Calculated properties

1. monoclinic magnesium metavanadate (110) in C2/m, #12, slab thickness = 6.4 Å: PBE+U ionization potential 7.2 eV
2. rhombohedral SrCdF<sub>4</sub> (11-20) in R-3m, #166, slab thickness = 7.9 Å: PBEsol ionization potential 6.7 eV
3. trigonal CoCuGa<sub>3</sub> in P3m1, #156: SevenNet-0 (machine-learned potential) energy of formation -0.2 eV per atom
4. monoclinic W<sub>2</sub>Mo<sub>5</sub> in C2/m, #12: EAM (force field) shear modulus (Hill average) 133.3 GPa, Young's modulus (Hill average) 347.1 GPa, Poisson's ratio (Hill average) 0.302, longitudinal speed of sound in a polycrystal 6.075 km/s, transverse speed of sound in a polycrystal 3.234 km/s, elastic Debye temperature 428.9 K